{"formula": "Sc4Nb4Sn3Ge", "sg": "I4mm, no. 107", "xc": "PBEsol", "density of states within about 0.4 eV of the Fermi level [states/eV per atom]": 0.794, "highest zone-centre vibration of the computed cell [cm⁻¹]": 253.0}
{"formula": "PtGeSe2Te2", "sg": "P-1, no. 2", "xc": "optB88-vdW", "density of states within about 0.4 eV of the Fermi level [states/eV per atom]": 0.429}
{"formula": "Sr3MgAg2", "sg": "P4/mmm, no. 123", "xc": "HSE06", "density of states within about 0.4 eV of the Fermi level [states/eV per atom]": 0.704}
{"formula": "TaW2B6", "sg": "R-3m", "xc": "PBEsol", "density of states within about 0.4 eV of the Fermi level [states/eV per atom]": 0.330, "highest zone-centre vibration of the computed cell [cm⁻¹]": 899.2}
{"formula": "Zr3PdPt2Zn3In3", "sg": "Imm2, no. 44", "xc": "PBEsol", "density of states within about 0.4 eV of the Fermi level [states/eV per atom]": 0.369, "highest zone-centre vibration of the computed cell [cm⁻¹]": 205.8, "energy of mixing from ZrPtZnIn and ZrPdZnIn in the F-43m structure [meV/atom]": -1.208}
{"formula": "Ge11C5", "sg": "P3m1, no. 156", "xc": "HSE06", "density of states within about 0.4 eV of the Fermi level [states/eV per atom]": 0.107}
{"formula": "Lu3AlO", "sg": "Pm-3m", "xc": "OFR2", "density of states within about 0.4 eV of the Fermi level [states/eV per atom]": 0.610}
{"formula": "RuSn2", "sg": "I4/mcm, no. 140", "xc": "PBEsol", "density of states within about 0.4 eV of the Fermi level [states/eV per atom]": 0.673, "Drude plasma energy (mean over directions) [eV]": 5.422, "Drude plasma energy (in the basal plane) [eV]": 5.798, "Drude plasma energy (along c) [eV]": 4.577, "resistivity times mean free path, ρλ (mean over directions) [10⁻¹⁶ Ω m²]": 10.68, "resistivity times mean free path, ρλ (in the basal plane) [10⁻¹⁶ Ω m²]": 9.753}
{"formula": "Ti4Ru", "sg": "R-3m, no. 166", "xc": "WC", "density of states within about 0.4 eV of the Fermi level [states/eV per atom]": 1.060}
{"formula": "Y3Sc5O4", "sg": "C2, no. 5", "xc": "r2SCAN", "density of states within about 0.4 eV of the Fermi level [states/eV per atom]": 0.620}
{"formula": "ScIrRhGa", "sg": "I-4m2, no. 119", "xc": "BEEF-vdW", "density of states within about 0.4 eV of the Fermi level [states/eV per atom]": 0.285}
{"formula": "ScAgIn", "sg": "Pm, no. 6", "xc": "r2SCAN", "density of states within about 0.4 eV of the Fermi level [states/eV per atom]": 0.659}